Zr5Ge3O (space group P63/mcm, No. 193) was studied in DFT-r2SCAN, where its stiffness matrix element C11 equals 296 GPa, its stiffness matrix element C12 equals 103 GPa, its stiffness matrix element C13 equals 78.1 GPa, its stiffness matrix element C33 equals 260 GPa and its stiffness matrix element C44 equals 87.0 GPa.